At the r2SCAN level, rhombohedral Mg4HgS5 (R3m) shows a powder d_eff of 8.06 pm/V, a max. d_SHG (all polarizations parallel) of 12.1 pm/V and a Miller's rule coefficient Δ of 0.193 pm/V.
At the r2SCAN level, tetragonal ScGaMoO6 (P4_2nm) shows a powder d_eff of 6.89 pm/V, a max. d_SHG (all polarizations parallel) of 8.55 pm/V and a Miller's rule coefficient Δ of 0.067 pm/V.